r2SCAN run on rhombohedral ordered Ga₀.₈Al₀.₂As₀.₆Sb₀.₄(112̄0) surface [R3m], 6.2 Å film finished: electron affinity (EA) = 4.71 eV
PBEsol run on CrFrSe₂, slab model of the (112̄0) surface, about 8 Å thick (on the ordered crystal's own axes), with Na for the outermost Fr finished: electron affinity (EA) = 3.79 eV
r2SCAN run on trigonal AlCNSi(112̄0) surface [P3m1], 6.2 Å film finished: electron affinity (EA) = 2.85 eV
HSE06 run on FInS₄Sb₂, germanium atom occupying an antimony lattice site (Ge_{Sb}) (5-fold site) in a sheet, 1 in 8 (remark: doubtful) finished: electron affinity (EA) = 4.79 eV
HSE06 run on orthorhombic AgAuCa₄N₂(0 1 0) surface [Amm2], 7.0 Å film finished: electron affinity (EA) = 2.98 eV
HSE06 run on tetragonal ordered LaP₀.₂Sb₀.₈(1 0 0) surface [I4/mmm], 9.0 Å film finished: electron affinity (EA) = 3.46 eV
HSE06 run on hexagonal LuScO₃ (lutetium scandate) [P6₃/mmc], (112̄0) face, 7.0 Å film finished: electron affinity (EA) = 1.50 eV
PBEsol run on hexagonal AuC₂Li(112̄0) surface [P6̄m2], 16.9 Å film finished: electron affinity (EA) = 5.09 eV
PBEsol run on Ge5Si [C2/m], (100) surface, 11.9 Å film, hydrogen-capped finished: electron affinity (EA) = 3.52 eV
PBEsol run on γ-NOTa(0 0 1) surface, 6.4 Å film finished: electron affinity (EA) = 4.18 eV
PBEsol+D3(BJ) run on ordered Mg₀.₅Cd₀.₅S, slab model of the (010) surface, about 13 Å thick finished: electron affinity (EA) = 4.16 eV
rev-vdW-DF2 run on BaCuAs [I41md], (100) surface, 4.4 Å film finished: electron affinity (EA) = 1.89 eV
r2SCAN run on cubic BiCsNa₂(1 1 0) surface [Fm3̄m], 5.7 Å film finished: electron affinity (EA) = 1.68 eV
PBEsol+D3 run on SrInAlGe2 [P3m1], (11-20) surface, 4.4 Å film finished: electron affinity (EA) = 3.59 eV
HSE06 run on tetragonal ordered Cd₀.₂Hg₀.₄Zn₀.₄Se(1 0 0) surface [I4̄m2], 6.3 Å film finished: electron affinity (EA) = 4.04 eV
PBEsol run on Ba2AuO2Br [R-3m], (11-20) surface, 8.6 Å film finished: electron affinity (EA) = 1.39 eV
PBEsol run on MnTeMoO6, S substituting for O (3-fold site) in a sheet, 1 in 24 (remark: not the ground state; doubtful) finished: electron affinity (EA) = 4.89 eV
PBEsol run on tetragonal B₄CO₄(1 1 0) surface [I4̄], 8.1 Å film finished: electron affinity (EA) = 3.03 eV
HSE06 run on orthorhombic ordered In₀.₈Ga₀.₂P₀.₆As₀.₄(1 0 0) surface [Imm2], 8.3 Å film finished: electron affinity (EA) = 3.67 eV
HSE06 run on YWN3 [C2/c], (001) surface, 5.8 Å film finished: electron affinity (EA) = 3.17 eV
LDA run on monoclinic CaRb₂Se₄Zn₂(0 1 0) surface [C2/m], 4.1 Å film finished: electron affinity (EA) = 2.53 eV
LDA run on CaMnF6 [C2/m], (010) surface, 8.6 Å film finished: electron affinity (EA) = 6.68 eV
sX-LDA run on GeSi5 [P2/c], (001) surface, 12.3 Å film, hydrogen-capped finished: electron affinity (EA) = 3.92 eV
r2SCAN+D3(BJ) run on monoclinic ordered HfS₁.₂₅Se₀.₂₅Te₀.₅ [Pm], nanosheet, 2 layers (remark: doubtful) finished: electron affinity (EA) = 4.88 eV
WC run on ordered MoSe₁.₆Te₀.₄, nanosheet finished: electron affinity (EA) = 3.95 eV
PBEsol run on 4H-germanium(101̄1) surface, 4.2 Å film, hydrogen-capped finished: electron affinity (EA) = 3.26 eV
TASK run on Sn3Ge2S2Se8 [Cm], sheet, 2 layers (remark: doubtful) finished: electron affinity (EA) = 5.32 eV
r2SCAN+D3(BJ)-ATM run on AlPSiS [P3m1], sheet, 2 layers (remark: doubtful) finished: electron affinity (EA) = 5.24 eV
r2SCAN run on orthorhombic Sc₂Te₃ (scandium(III) telluride) [Fddd], (0 0 1) face, 12.2 Å film finished: electron affinity (EA) = 4.26 eV
r2SCAN run on rhombohedral CsIBr₂ (cesium dibromoiodide) [R3̄m], (101̄0) face, 11.1 Å film finished: electron affinity (EA) = 3.98 eV
HSE06 run on AlGeTe3, neutral Te vacancy in a sheet, 40-atom cell finished: electron affinity (EA) = 3.94 eV
LDA run on rhombohedral AsGaInN(112̄0) surface [R3m], 9.3 Å film finished: electron affinity (EA) = 4.60 eV